Computed values

Crystal; Symmetry; Case; Method; Remark; Isotropic part of the ²⁹Si hyperfine tensor [MHz]; Axial spin-dipolar term b of the ²⁹Si A-tensor (A∥ = a_iso + 2b) [MHz]
Si-I; -; substitutional thallium (TlSi), charge 0, spin 1/2, about C3v symmetry, nucleus: Si with 4 Si at 2.35 to 2.36 Å, 5.82 Å from the atom with the most spin, mean of 3 alike; PBEsol on HSE06 geometries; "probably depends on the cell's size; the isotropic part lacks core polarization"; -2.56; -1.49
4H-SiC; P6₃mc; silicon-site nickel (NiSi), 4H polytype, charge 0, spin 1, on the hexagonal site of Si, about Cs symmetry, nucleus: Si with 4 C at 1.88 to 1.89 Å, 3.1 Å from the atom with the most spin, mean of 2 alike; DFT-HSE06; the isotropic part lacks core polarization; -6.47; -0.76
β-Si₃N₄; P6₃/m; nitrogen-site germanium (GeN), charge +2, spin 1/2, on the N site with 3 Si at a mean 1.73 Å, about C1 symmetry, nucleus: Si with 3 N at 1.69 to 1.72 Å and 1 Ge at 2.23 Å, 2.23 Å from the atom with the most spin; DD-PBE0 on HSE06 geometries; "this charge is never the stable one; the isotropic part lacks core polarization"; -17.7; -4.39